Q: What does B3LYP give for CsCu2I3 in Cmcm (on the r2SCAN+rVV10 structure)?
A: The calculated direct gap Eg^dir is 3.59 eV.

Q: What does G₀W₀@r2SCAN, plus r2SCAN's shift by spin-orbit coupling give for Tl3AsS4 in Pnma (on the r2SCAN+rVV10 structure)?
A: The calculated direct gap Eg^dir is 2.55 eV.
Experiment gives it a band gap of 1.8 eV.